Calculated properties

OsSbTe [P21/c], (110) surface, 8.9 Å film | HSE03 | work function φ 4.7 eV
PdPtCo2(110) slab [No. 123], 7.5 Å thick layer | HSE06 (remark: doubtful: the cells may be in different spin or electronic states, so their differences needn't come from the stated change) | work function φ 4.6 eV
RuNb4(110) slab [No. 12], 12.7 Å thick layer | r²SCAN | work function φ 4.0 eV
FeMnBaAs2(100) slab [No. 119], 3.9 Å thick layer | r²SCAN | work function φ 3.9 eV
CrCoAs2(100) slab [No. 31], 10.4 Å thick layer | r²SCAN (remark: doubtful) | work function φ 4.6 eV
NiLaSrO4(100) slab [No. 107], 7.6 Å thick layer | r²SCAN (remark: doubtful) | work function φ 3.4 eV
Ni2YMgSi2(10-10) slab [No. 164], 17.4 Å thick layer | LDA | work function φ 4.9 eV
NiFeTi4(100) slab [No. 65], 8.4 Å thick layer | PBEsol | work function φ 4.0 eV
InAuMg(110) slab [No. 216], 11.4 Å thick layer | PBEsol | work function φ 4.1 eV
Hf5Te4(110) slab [No. 87], 7.5 Å thick layer | HSE06 | work function φ 3.5 eV
RuHf2Si2(010) slab [No. 12], 6.0 Å thick layer | r²SCAN | work function φ 4.3 eV
Ni3Ti3GeSi2(10-10) slab [No. 189], 5.3 Å thick layer | PBEsol | work function φ 3.7 eV
Rh2W(001) slab [No. 141], 17.2 Å thick layer | SG4 | work function φ 4.9 eV
NiIr4(100) slab [No. 87], 6.0 Å thick layer | PBEsol | work function φ 5.0 eV
Ru6WTi5, (001)-cut slab, parent-cubic {110} orientation, with a thickness of about 13 Å | r²SCAN | work function φ 4.6 eV
TaSiTe [No. 129], 2D form, number of layers: 3 | r²SCAN+rVV10 | work function φ 4.3 eV